Simulation summary

r2SCAN gives Ti2WCo3AlGe2 (space group Pm, No. 6) (remark: doubtful: the cell and its end members may not have kept one structure) an energy of mixing from Ti2WCo3Ge3 and Ti2WCo3Al3 in the Amm2 structure of 17.85 meV/atom.
HSE06 predicts that Ti2WCo3Al2Ge (space group Pm) (remark: doubtful: it includes the strain energy of another functional's geometry) has an energy of mixing from Ti2WCo3Ge3 and Ti2WCo3Al3 in the Amm2 structure of 23.26 meV/atom.